Computed values

Be/O co-substituted wurtzite Al0.67Sc0.33N (4.17% of cation sites Be, 4.17% of anion sites O), zero external stress, random alloy modelled by one Al30Sc16Be2N46O2 SQS; PBEsol; longitudinal wave velocity along the c axis at constant electric displacement 8.45 km/s
cation-substituted wurtzite AlN with 25 Mg and 25 Hf atoms per 100 cation sites and all dopants in every other cation layer perpendicular to the c axis, no external stress, supercell composition Al24Mg12Hf12N48; LDA; longitudinal wave velocity along the c axis at constant electric displacement 6.48 km/s
Na and Y co-doped wurtzite ZnO (4.17% and 4.17% of cation sites, respectively), zero external stress, random alloy modelled by one Zn44Na2Y2O48 SQS; HSE06 (remark: not checked against measurements); longitudinal wave velocity along the c axis at constant electric displacement 6.15 km/s
wurtzite GaN with Sc on 16.7% of the cation sites, (0001) film at -1% biaxial strain, one quasi-random Ga40Sc8N48 cell; LDA (remark: not checked against measurements); longitudinal wave velocity along the c axis at constant electric displacement 7.71 km/s
Zn and Sn co-doped wurtzite GaN (16.7% and 16.7% of cation sites, respectively), zero external stress, random alloy modelled by one Ga32Zn8Sn8N48 SQS; LDA (remark: not checked against measurements; the gap is narrow, which makes responses unsure); longitudinal wave velocity along the c axis at constant electric displacement 7.44 km/s
wurtzite AlN with Ca on 16.7% of the cation sites and Ti on 16.7% of the cation sites, (0001) film at +3% biaxial strain, one quasi-random Al32Ca8Ti8N48 cell; LDA (remark: not checked against measurements); longitudinal wave velocity along the c axis at constant electric displacement 8.11 km/s
wurtzite GaN with Zn on 16.7% of the cation sites and Hf on 16.7% of the cation sites, (0001) film at +2% biaxial strain, one quasi-random Ga32Zn8Hf8N48 cell; r2SCAN (remark: not checked against measurements); longitudinal wave velocity along the c axis at constant electric displacement 6.25 km/s
wurtzite Ga0.75Sc0.25N doped with O (6.25% of anion sites), charge-compensated by cation vacancies (2.08% of cation sites), zero external stress, random alloy modelled by one Ga35Sc12N45O3 SQS; PBEsol (remark: not checked against measurements); longitudinal wave velocity along the c axis at constant electric displacement 6.98 km/s